First-principles data

Q: What does HSE give for Cu3Ge (P63/mmc)?
A: The density of states within about 0.2 eV of the Fermi level is 0.218 states/eV per atom.